DFT results

Calculations on tetragonal silver zinc phosphate in I-4, #82 with SevenNet-0 (machine-learned potential) yield a ΔEf of -1.7 eV per atom.